First-principles data

PBEsol gives CsSiO6I (P312) a cell volume per atom of 15.8 Å^3/atom.
r²SCAN+SOC predicts that SrLaAg2Ge2 (P-3m1) has a cell volume per atom of 25.0 Å^3/atom.